According to r2SCAN+rVV10, a Cl atom (bonded to 3 Co of the surface) of the adsorbed product of the step AlCl3 → AlCl2* + Cl* on uncovered (0001) face of cobalt (1.19 nm⁻² coverage) (remark: the product may have lower forms) has an adsorbate–substrate bond distance d(Cl–Co) of 2.34 Å and a vertical distance above the highest heavy atom of the adsorbate-free surface of 1.9 Å.